| formula | space group | functional | site magnetic moment (max.) [μB] | magnetisation μ_0M [T] | magnitude of the spin polarisation P at the Fermi energy [%] | energetic preference for ferromagnetism over the lowest-lying alternative ordering [meV per magnetic atom] |
|---|---|---|---|---|---|---|
| CdCr2O5 | C2/c | GGA-PBE | 2.04 | 0.48 | 100 | 34.8 |